Computed values

| Compound | Space group | Case | Functional | Phonon thermal conductivity in the a direction inside one 100 nm grain [W/(m K)] | κL ∥ b (within one 100 nm grain) [W/(m K)] | c-axis lattice thermal conductivity of a single 100 nm grain [W/(m K)] |
|---|---|---|---|---|---|---|
| BeGeSb2 | I-42d, tetragonal | absolute temperature 300 K | r²SCAN+rVV10 | 10 | 10 | 8.9 |